We ran GGA-PBEsol on Ba5SrS4O2 [C2/m] (remark: doubtful: the cell and its end members may not have kept one structure) and found that its energy of mixing from Ba5SrO6 and Ba5SrS6 in the C2/m structure is 89.55 meV/atom.